Simulation summary

formula  case  method  remark  result
the gas-phase reaction Cr(vtms)(CO)5 → Cr(CO)5 + SiMe3(vinyl)  vtms: vinyltrimethylsilane  r2SCAN-D4//PBE0-D3(BJ)  this method missed its lab check  BDE at 298 K 121.4 kJ mol⁻¹
gas-phase reaction WCp(CO)2(NO) → W(CO)2(NO) + Cp  -  ωB97M-V//PBE0-D3(BJ)  not checked against measurements  BDE at 298 K 568.2 kJ mol⁻¹; reaction Gibbs free energy at 298 K and 1 bar 504 kJ mol⁻¹; reaction Gibbs free energy at 500 K and 1 bar 459 kJ mol⁻¹; reaction Gibbs free energy at 700 K and 1 bar 414 kJ mol⁻¹
gas-phase reaction SbCl2(NHMe) → SbCl2 + NHMe  -  r2SCAN-D4//PBE0-D3(BJ)  not checked against measurements  BDE at 298 K 239.4 kJ mol⁻¹
gas-phase reaction Mo(EtCp)2H2 → Mo(EtCp)2H + H  -  r2SCAN-D4//PBE0-D3(BJ)  not checked against measurements  BDE at 298 K 275.6 kJ mol⁻¹
gas-phase reaction Fe(guan)2 → Fe(guan) + guan  guan: N,N'-diisopropyl-2-dimethylamidoguanidinato  ωB97M-V//PBE0-D3(BJ)  not checked against measurements; a ground state's spin is unsure  BDE at 298 K 428.8 kJ mol⁻¹; reaction Gibbs free energy at 298 K and 1 bar 363 kJ mol⁻¹; reaction Gibbs free energy at 500 K and 1 bar 316 kJ mol⁻¹; reaction Gibbs free energy at 700 K and 1 bar 269 kJ mol⁻¹
the gas-phase reaction WF5(hmds) → WF5 + hmds  hmds: bis(trimethylsilyl)amido  PBE0-D3(BJ)  not checked against measurements  BDE at 298 K 341.8 kJ mol⁻¹; ΔS_rxn at 298 K and 1 bar 251 J/(mol K)
gas-phase reaction SMe → S + Me  -  CCSD(T)//PBE0-D3(BJ)  not checked against measurements  BDE at 298 K 294.3 kJ mol⁻¹
gas-phase reaction Ti(C5Me5)(NH2)3 → Ti(C5Me5)(NH2)2 + NH2  -  r2SCAN-D4//PBE0-D3(BJ)  not checked against measurements  BDE at 298 K 328.3 kJ mol⁻¹
the gas-phase reaction VOBr3 → VOBr2 + Br  -  ωB97M-V//PBE0-D3(BJ)  unsure, as CCSD(T) disagrees  BDE at 298 K 219.9 kJ mol⁻¹; reaction Gibbs free energy at 298 K and 1 bar 175 kJ mol⁻¹; reaction Gibbs free energy at 500 K and 1 bar 145 kJ mol⁻¹; reaction Gibbs free energy at 700 K and 1 bar 115 kJ mol⁻¹
gas-phase reaction GeCl2(NH2Me) → GeCl2 + MeNH2  -  ωB97M(2)//PBE0-D3(BJ)  not checked against measurements  BDE at 298 K 104.3 kJ mol⁻¹
gas-phase reaction ScCp2Br → ScCp2 + Br  -  ωB97M-V//PBE0-D3(BJ)  not checked against measurements; unsure, as CCSD(T) disagrees  BDE at 298 K 412.2 kJ mol⁻¹; reaction Gibbs free energy at 298 K and 1 bar 369 kJ mol⁻¹; reaction Gibbs free energy at 500 K and 1 bar 341 kJ mol⁻¹; reaction Gibbs free energy at 700 K and 1 bar 313 kJ mol⁻¹
gas-phase reaction TiFCl3 → TiCl3 + F  -  r2SCAN-D4//PBE0-D3(BJ)  -  BDE at 298 K 559.7 kJ mol⁻¹
gas-phase reaction AlMe2(SH) → AlMe2 + SH  -  ωB97M-V//PBE0-D3(BJ)  not checked against measurements  BDE at 298 K 418.6 kJ mol⁻¹; reaction Gibbs free energy at 298 K and 1 bar 376 kJ mol⁻¹; reaction Gibbs free energy at 500 K and 1 bar 347 kJ mol⁻¹; reaction Gibbs free energy at 700 K and 1 bar 318 kJ mol⁻¹
the gas-phase reaction TaF5(AsH3) → TaF5 + AsH3  -  ωB97M-V//PBE0-D3(BJ)  not checked against measurements  BDE at 298 K 41.9 kJ mol⁻¹; reaction Gibbs free energy at 298 K and 1 bar -1 kJ mol⁻¹; reaction Gibbs free energy at 500 K and 1 bar -33 kJ mol⁻¹; reaction Gibbs free energy at 700 K and 1 bar -63 kJ mol⁻¹
gas-phase reaction InH2F → InH2 + F  -  ωB97M(2)//PBE0-D3(BJ)  not checked against measurements  BDE at 298 K 497.6 kJ mol⁻¹
the gas-phase reaction NbFCl4 → NbCl4 + F  -  ωB97M(2)//PBE0-D3(BJ)  not checked against measurements  BDE at 298 K 440.7 kJ mol⁻¹
gas-phase reaction AlMe(NMe2)2 → Al(NMe2)2 + Me  -  ωB97M-V//PBE0-D3(BJ)  not checked against measurements  BDE at 298 K 367.5 kJ mol⁻¹; reaction Gibbs free energy at 298 K and 1 bar 323 kJ mol⁻¹; reaction Gibbs free energy at 500 K and 1 bar 291 kJ mol⁻¹; reaction Gibbs free energy at 700 K and 1 bar 260 kJ mol⁻¹
gas-phase reaction SnH2(NH3) → SnH2 + NH3  -  ωB97M(2)//PBE0-D3(BJ)  not checked against measurements  BDE at 298 K 83.2 kJ mol⁻¹
gas-phase reaction Ga(dmamp)3 → Ga(dmamp)2 + dmamp  dmamp: 1-dimethylamino-2-methyl-2-propoxo  ωB97M-V//PBE0-D3(BJ)  not checked against measurements  BDE at 298 K 402.7 kJ mol⁻¹; reaction Gibbs free energy at 298 K and 1 bar 330 kJ mol⁻¹; reaction Gibbs free energy at 500 K and 1 bar 280 kJ mol⁻¹; reaction Gibbs free energy at 700 K and 1 bar 229 kJ mol⁻¹
gas-phase reaction BMe2(OEt) → BMe2 + OEt  -  ωB97M(2)//PBE0-D3(BJ)  not checked against measurements  BDE at 298 K 574.9 kJ mol⁻¹
gas-phase reaction GeH3(NiPr2) → GeH3 + NiPr2  -  PBE0-D3(BJ)  not checked against measurements  BDE at 298 K 272.8 kJ mol⁻¹; ΔS_rxn at 298 K and 1 bar 175 J/(mol K)
the gas-phase reaction Fe(CO)4(OH2) → Fe(CO)4 + H2O  -  ωB97M(2)//PBE0-D3(BJ)  this method missed its lab check; far from the other functionals; a ground state's spin is unsure  BDE at 298 K 106.6 kJ mol⁻¹
gas-phase reaction LaCp2(NCO) → LaCp2 + NCO  -  CCSD(T)//PBE0-D3(BJ)  not checked against measurements; a large T1 diagnostic  BDE at 298 K 517.2 kJ mol⁻¹
the gas-phase reaction In(NH2)3 → In(NH2)2 + NH2  -  r2SCAN-D4//PBE0-D3(BJ)  not checked against measurements  BDE at 298 K 271.4 kJ mol⁻¹
gas-phase reaction Ti(NHtBu)4 → Ti(NHtBu)3 + NHtBu  -  r2SCAN-D4//PBE0-D3(BJ)  not checked against measurements  BDE at 298 K 331.4 kJ mol⁻¹
the gas-phase reaction AsF2 → AsF + F  -  ωB97M-V//PBE0-D3(BJ)  -  BDE at 298 K 445.9 kJ mol⁻¹; reaction Gibbs free energy at 298 K and 1 bar 411 kJ mol⁻¹; reaction Gibbs free energy at 500 K and 1 bar 386 kJ mol⁻¹; reaction Gibbs free energy at 700 K and 1 bar 362 kJ mol⁻¹
the gas-phase reaction SiF4(NMe3) → SiF4 + NMe3  -  PBE0-D3(BJ)  not checked against measurements  BDE at 298 K 47.2 kJ mol⁻¹; ΔS_rxn at 298 K and 1 bar 169 J/(mol K)
gas-phase reaction NbO(OEt)3 → NbO(OEt)2 + OEt  -  PBE0-D3(BJ)  not checked against measurements  BDE at 298 K 430.3 kJ mol⁻¹; ΔS_rxn at 298 K and 1 bar 187 J/(mol K)
gas-phase reaction ZrCl3(OtBu) → ZrCl3 + OtBu  -  r2SCAN-D4//PBE0-D3(BJ)  not checked against measurements  BDE at 298 K 483.0 kJ mol⁻¹
gas-phase reaction SnMe3(OEt) → SnMe2(OEt) + Me  -  ωB97M-V//PBE0-D3(BJ)  -  BDE at 298 K 288.8 kJ mol⁻¹; reaction Gibbs free energy at 298 K and 1 bar 242 kJ mol⁻¹; reaction Gibbs free energy at 500 K and 1 bar 209 kJ mol⁻¹; reaction Gibbs free energy at 700 K and 1 bar 175 kJ mol⁻¹
gas-phase reaction SiF3(Me-amd) → SiF3 + Me-amd  Me-amd: N,N'-dimethylacetamidinato  CCSD(T)//PBE0-D3(BJ)  not checked against measurements; the program warned about an electronic state  BDE at 298 K 475.9 kJ mol⁻¹
gas-phase reaction BiMe2(SMe) → BiMe2 + SMe  -  ωB97M(2)//PBE0-D3(BJ)  not checked against measurements  BDE at 298 K 225.7 kJ mol⁻¹